Q: What does r2SCAN-D4/SMD//B3LYP-D4 with 12 explicit outer waters give for the aqueous equilibrium [Hf(OH)6]²⁻ + C6H6O3 ⇌ [Hf(C6H5O3)(OH)5]²⁻ + H2O (ligand, in any protonation state: maltolate) (remark: not checked against measurements, and ωB97M-V/SMD's mean absolute error on binding constants is 2.5 log units; a structure keeps a stray imaginary mode)?
A: The log K value for the reaction at 25 °C is 5.5.